Simulation summary

crystal	space group	case	functional	remark	result
ScNaS2	R-3m	-	QSGW	-	calculated lowest direct bandgap 5.070 eV
TaRuPb2O6	P4/mmm	(110) plane strained biaxially by +2%	PET-OMat-S (machine-learned potential)	-	energy relative to the unstrained structure 7.880 meV atom⁻¹; ⟨σ_∥⟩ (tension positive) 4.708 GPa
GaBP2	Aem2	-	r²SCAN+rVV10	-	cell volume per atom 19.7 Å^3/atom
Al4FeCr3	P4/mmm	-	DFT-PBEsol	not the ground state	cell volume per atom 13.0 Å^3/atom